Calculated properties

r2SCAN meta-GGA predicts that Li2SnF6(001) [P42/mnm] (top layer LiF2, then SnF2) has a surface energy of 0.3 J/m2.

r2SCAN meta-GGA predicts that Y2In(11-20) [P63/mmc] (top layer Y2In, then Y2In) has a surface energy of 0.9 J/m2.

r2SCAN meta-GGA gives TiNb2O7 [Cm] a volume of 13 Å³/atom.

HSE06 hybrid DFT gives the O vacancy (VO) in Ba3Sc(CO3)F7 [Cmcm] (site 8g at 0.1 0.59 0.25) (remark: further charges may be stable) a transition level above valence band (-1/-2) of 7.07 eV and a transition level below conduction band (-1/-2) of 0.07 eV.

r2SCAN+rVV10 with HSE06 band edges predicts that the H interstitial (H_i) in CaSn2F6 [P-1] (in the growth that favours it most) has a formation energy with Fermi level at valence band top (charge +1) of -0.54 eV, a formation energy with Fermi level at valence band top (charge 0) of 2.37 eV and a formation energy with Fermi level at valence band top (charge -1) of 4.49 eV.

r2SCAN+rVV10 with HSE06 band edges predicts that Ag vacancy in Ag3TaS4 [P-43m] (in the growth that favours it most) has a formation energy with Fermi level at valence band top (charge 0) of 1.24 eV and a formation energy with Fermi level at valence band top (charge -1) of 1.54 eV.

r2SCAN+rVV10 predicts that U(HPO3)2 [P-3m1] has a layer electron affinity of 3.13 eV, a layer thickness between outermost nuclei of 6.19 Å, a layer strain when freed of -0.6 %, a layer spacing in the crystal of 5.17 Å and a shortest contact between layers of 2.99 Å.

HSE06 hybrid DFT predicts that VMoO5(101) [P4/n] (top layer a half-occupied layer of O, then O, a half-occupied layer of O and Mo, from the bulk band edges) has an ionization energy of 8.3 eV.